Simulation summary

Formula	Symmetry	System	Theory	Remark	Result
Si3Ge:Tl (P-4m2, 4.17% of Si sites, [Tl] = 1.5×10²¹ cm⁻³)	-	ordered alloy, charge-neutral dopants repeated periodically, Si_2Ge_2-coordinated site, cell at the pristine-host r2SCAN lattice, site symmetry mm2 (C2v), spin-orbit omitted	TASK on r2SCAN geometries	the same calculation in HSE06 missed its lab check; another form is close in energy, and other methods may prefer it	optical effective mass of the undoped host at the same hole concentration in the rigid-band approximation 0.344 m_0; unscreened intraband plasma energy ħω_p of the dopant-free host with the Fermi level rigidly shifted to the same hole density 2.46 eV
amorphous multicomponent oxide with In, Ga and Zn cations in a mole ratio of 1:4:1	-	O atom (bonded to 3 Ga; 2.96 Å from the defect) at an O vacancy (charge 0; the missing O was bonded to 3 Ga; nearest metals Ga at 1.4 Å, Ga at 1.7 Å, Ga at 2.4 Å, Ga at 3.5 Å and In at 3.6 Å)	r2SCAN meta-GGA	not checked against measurements; a learned potential made the glass; with the core hole its sign may differ	O 1s BE shift (initial state only) vs. mean O BE of the defect-free film -0.01 eV; initial-state O 1s core-level shift (CLS) from the same atom's binding energy in the pristine structure -0.20 eV
amorphous SiO2 terminated with 2.1 OSiMe3 and 2.1 OH per nm²	-	surface C atom (bonded to 3 H, and to O of the adsorbate; 0.1 Å above the adsorbate-free surface's top heavy atom) beside reacted atomic O (turned into CH3O (with CH3 from the slab, on Si)), surface coverage 0.69 nm⁻²	r2SCAN ΔSCF on r2SCAN+rVV10 geometries	its lab check passed, but had no case like this; one small patch, and a learned potential made the glass; the surface is metastable, as it has a lower form; other products may be lower	C 1s binding energy (referenced to the vacuum level of the adsorbate-free surface, calibrated to one measured line) 291.28 eV
the reaction Co(CO)3(NO)* → Co(CO)2(NO)* + CO* on Si-terminated CoSi2(111) precovered with 2.7 N(CH3)2 per nm²	-	1.12 nm² cell	RPBE//rev-vdW-DF2	any barrier to entering the layer is left out; DFT didn't follow the whole path	E_TS relative to the gas-phase reactant 1.94 eV
beta-Si3N4	-	complex of a B atom occupying a Si lattice site and a C atom occupying a N lattice site, N site in a shell of 3 Si, mean radius 1.74 Å, charge states -1 and -2 with net moments of 1 μB and 0 μB respectively, the -1 state being metastable	r2SCAN meta-GGA	the pair isn't bound at some charges; this method missed its lab check	(−/2−) double acceptor level above the valence band 2.51 eV; (−/2−) double acceptor level below the conduction band 2.48 eV
H-capped Si(110) (one H per first-layer Si) functionalized with 2.4 F per nm² by displacement of H	-	recoil ejection of SiF from the surface, COM kick to SiF along the outward normal, 3 Si-Si bonds to slab, group's Si at depth 1.31 Å from topmost atom, A_cell = 1.25 nm², T = 0 K	r2SCAN+rVV10 on r2SCAN geometries	the same calculation in r2SCAN missed its lab check on differences between elements' cohesive energies	unrelaxed removal energy of neutral SiF (all atoms fixed) 6.79 eV
amorphous In-Ga-Zn oxide (In:Ga:Zn = 1:3:2)	-	Ga atom (neighbours O at 1.80, 1.83 and 1.90 Å; H at 1.67 Å; nearest metal Ga at 3.15 Å; 1.67 Å from the defect) at an O vacancy holding one H (charge 0; as H on metal; the missing O was bonded to 2 Ga and 1 Zn; nearest metals Ga at 2.0 Å, Zn at 2.0 Å, Ga at 2.1 Å, Ga at 3.4 Å and Zn at 3.9 Å)	HSE06 on r2SCAN geometries	not checked against measurements; a learned potential made the glass; this method's Ga and In couplings were 30 to 70% too small in two measured radicals; the isotropic part lacks core polarization; this form is never the stable one in HSE06	⁶⁹Ga isotropic hyperfine coupling constant 135 MHz; principal ⁶⁹Ga hyperfine coupling constant of smallest magnitude 127 MHz; gallium-69 principal hyperfine parameter A of intermediate magnitude 128 MHz; principal ⁶⁹Ga hyperfine coupling constant of largest magnitude 149 MHz
Al self-adatom on Al(111) with 25 at.% Mo in the outermost layer	-	-	DFT (PBEsol)	not checked against measurements; the added element's arrangement is assumed	hopping diffusion barrier E_hop along the lowest-barrier direction 0.548 eV; adatom–substrate atom exchange barrier 0.118 eV
the reaction NiCp2* → Ni(Cp)* + (Cp)* on Ni/Si-terminated NiSi(111) precovered with 5.2 Cl per nm²	-	1.54 nm² cell	r2SCAN+rVV10//rev-vdW-DF2	the same calculation in rev-vdW-DF2 missed its lab check on clean surfaces' barriers; the layer rearranges into a higher form than its reference, and a lower one may exist; the search may have missed a lower arrangement of the layer; any barrier to entering the layer is left out; DFT didn't follow the whole path	E_TS relative to the gas-phase reactant 0.58 eV
crystalline ZnSe (F-43m) containing 6.25 Na_Zn impurities per hundred Zn sites (1.4×10²¹ cm⁻³)	-	periodically repeated neutral dopants, lattice constants fixed at the undoped r2SCAN values, no SOC	HSE06 on r2SCAN geometries	this method missed its lab check	BM shift (undoped host, RBA, same hole density p) 0.441 eV; optical effective mass of the undoped host at the same hole concentration in the rigid-band approximation 0.693 m_0; unscreened intraband plasma energy ħω_p of the dopant-free host with the Fermi level rigidly shifted to the same hole density 1.65 eV
aqueous conversion of [Zr(C6H10NO4)(OH)(H2O)2] (capped octahedral, singlet, ligand bound by 2 alcohol O, 1 amine N and 1 carboxyl O) to [Zr(C6H11NO4)(OH)2] (octahedral, singlet, ligand bound by 1 alcohol O, 1 alcohol OH, 1 amine N and 1 carboxyl O, protonated at coordinated alcohol O)	-	balanced by liquid water; ligand, in any protonation state: bicinate	LC-ωPBE-D3(BJ)/SMD//B3LYP-D4 with no outer waters	not checked against measurements	ΔG°(25 °C) -10.3 kJ/mol
freestanding (101)-oriented tetragonal HfO2 (P42/nmc) thin film with a thickness of 6 cation layers	-	indexed using lattice constants 3.6 × 3.6 × 5.2 Å, uncoated, 1 V_O and 1 Hf-site Ba per lateral cell of 45 Å², dopants confined to the second cation plane from the top	one-shot HSE06 on r2SCAN+rVV10 orbitals and geometries	the same calculation in r2SCAN+rVV10 missed its lab check; the doped film is only metastable; includes the doped film's leaving its phase with the dopants in the middle	Ba segregation energy relative to the film center, negative if favourable 0.298 eV per Ba
O vacancy with added NH near the interface of amorphous Al2O3 on ZnO(11-20)	-	a-Al2O3 side of interface 1, d = 0.5 Å	r2SCAN meta-GGA	one site in one model; this method missed its lab check	d(N-H), q = 0 1.017 Å; harmonic N-H stretch wavenumber, charge state 0 3432 cm⁻¹; anharmonic ν(N-H), q = 0 3273 cm⁻¹; harmonic vibrational frequency of the N-D stretch, charge 0 2508 cm⁻¹; anharmonic N-deuterium stretching vibrational frequency in the 0 charge state 2422 cm⁻¹
amorphous multicomponent oxide with In, Ga and Zn cations in a mole ratio of 1:2:1	-	O atom (bonded to 1 In and 3 Zn; 3.29 Å from the defect) at interstitial H (charge +1; as a hydroxyl; nearest metals Zn at 2.4 Å, Ga at 2.4 Å, In at 2.6 Å, In at 2.6 Å and In at 2.7 Å)	r2SCAN meta-GGA	not checked against measurements; a learned potential made the glass; without the cell's charged background, about 0.2 eV higher per unit of positive charge; with the core hole its sign may differ	O 1s BE shift (initial state only) vs. mean O BE of the defect-free film 0.48 eV; initial-state O 1s core-level shift (CLS) from the same atom's binding energy in the pristine structure 0.12 eV
bare monoclinic HfO2(-111)	-	reaction BCl3 → BCl2* + Cl* (dissociative adsorption), calculated in a cell of 1.31 square nanometers	r2SCAN+rVV10	so low a frequency is only rough	lower bound for the imaginary frequency ν‡ at the saddle point 137 cm⁻¹
4H-SiC	P63mc, #186	complex of a F atom occupying a C lattice site and a Ti atom occupying a Si lattice site, 4H polytype, charge 0, spin 1/2, on the hexagonal site of Si and the quasi-cubic site of C, about Cs symmetry, nucleus: C with 4 Si at 1.89 to 1.93 Å, 3.48 Å from the atom with the most spin, mean of 2 alike	r2SCAN on HSE06 geometries	-	Voronoi atomic spin population ρ 0.036 electrons
InGaZnO4	-	recoiling O atom, layered, Ga/Zn-ordered structure, axes b < a < c, bonded to 2 Ga and 2 Zn, 182-atom cell at 0 K, kicked along [1 -0.3 -0.75], 42° from pointing at a bonded neighbour, on a line that passes 0.3 Å from the O atom 2.6 Å ahead, one trajectory after a recoil of 24.8 eV	r2SCAN molecular dynamics	may be off, as a trajectory didn't conserve energy well	shortest In-In interatomic distance in the supercell during the trajectory 3.04 Å; minimum In–O distance reached in the cell 1.71 Å; minimum In–Zn distance reached in the cell 3.16 Å; shortest O-O interatomic distance in the supercell during the trajectory 1.15 Å; minimum O–Zn distance reached in the cell 1.55 Å; shortest Zn-Zn interatomic distance in the supercell during the trajectory 2.43 Å
amorphous In-Ga-Zn oxide (In:Ga:Zn = 3:1:1)	-	O atom (bonded to 3 In and 1 Zn; 2.98 Å from the defect) at an O vacancy holding one H (charge +1; as H on metal; the missing O was bonded to 1 In and 2 Ga; nearest metals Ga at 1.9 Å, Ga at 2.2 Å, In at 2.8 Å, In at 3.4 Å and In at 3.5 Å)	r2SCAN meta-GGA	such values missed their lab check; a learned potential made the glass	¹⁷O quadrupolar coupling constant C_Q 3.81 MHz; asymmetry parameter of the nuclear quadrupole interaction 0.11
reaction AlCpCl* → AlCl* + (Cp)* on Al/Cu-terminated θ-CuAl2(101)	-	-	rev-vdW-DF2	this method missed its lab check	intrinsic activation energy of the surface step, from the adsorbed reactant 0.36 eV
HfSiO4 (amorphous)	-	reaction Si-O + CH3OH → Si-OCH3 + H-O of one molecule with one Si-O bond, one representative bond, r = 1.63 Å, attacked atom Si (neighbors O ×4), leaving atom O (neighbors Si ×1, Hf ×1, bond angle 137°)	transition-state theory on r2SCAN+rVV10	not checked against measurements; a learned potential made the glass; other bonds change too; may be several orders of magnitude too high; the search is unsure in glasses with a metal; the highest of 2 saddles; includes the molecule's move from another atom, where it may react more easily; the attacked bond doesn't fully break; a higher saddle may lie on the way; no tunnelling or back reaction	lg k at 25 °C (rate constant k in s⁻¹, reactant molecule already beside the bond) -20.5
Sb_Si near the interface of SiO2 with the polar (0001) and (000-1) faces of 4H-SiC	-	1.3 Å from the SiO2/4H-SiC(000-1) interface (C face, interface 2), on the SiC side, site bonded to 4 C	r2SCAN meta-GGA	one site in one model; includes a wider rearrangement of the stack; not converged with the cell's size; the same calculation in HSE06 missed its lab check	defect level (+1/-1) above E_V of 4H-SiC 1.77 eV
hydroxylated anatase TiO2(001), with 4.7 terminal OH per nm²	-	surface Ti atom (bonded to 5 O, and to O of the adsorbate; 1.7 Å below the adsorbate-free surface's top heavy atom) beside intact adsorbed MoO2Cl2, coverage 0.78 per nm²	HSE06 ΔSCF on r2SCAN+rVV10 geometries	its lab check passed, but had no case like this; the real surface's full reconstruction is left out; less sure for a transition metal in a compound	XPS chemical shift of Ti 2p3/2 from the substrate component 0.16 eV
interstitial H near the HfO2/In-terminated InAs(001) interface	-	6.2 Å into the InAs from interface 1, the upper cation-terminated (001) face of InAs against HfO2, bonded to 1 As at charge +1, bonded to 1 In at charge -1	r2SCAN meta-GGA	one site in one model; one charge is only metastable; the same calculation in HSE06 missed its lab check	(+1/0) charge transition level above the VBM of InAs 0.93 eV
amorphous In-Ga mixed oxide with a molar In-to-Ga ratio of 1:2	-	Ga atom (bonded to 5 O at 1.82 to 2.16 Å), pristine, quenched model 8	r2SCAN with semicore states	such values missed their lab check; a learned potential made the glass	C_Q(⁷¹Ga) -29.4 MHz